Calculated properties

A Hf atom (in C2H7Cl2HfN2; bonded to 2 N and 2 Cl, and to 2 O of the surface) of the adsorbed product of the step O-HfCl3* + Me2NNH2 → O-HfCl2(NHNMe2)* + HCl (earlier: HfCl4 binds at O-H and loses Cl as HCl) on α-cristobalite SiO2(101) with 4.9 single silanols per nm² (coverage 0.61 per nm²) was studied in r2SCAN+rVV10 (remark: the product may have lower forms), where its d_min(Hf–N) equals 1.99 Å, its maximum Hf–N bond length equals 2.29 Å, its d_min(Hf–Cl) equals 2.42 Å, its maximum Hf–Cl bond length equals 2.44 Å, its distance from Hf to the nearest surface O atom equals 1.95 Å and its maximum bond length r_max(Hf–O_surf) equals 2.40 Å.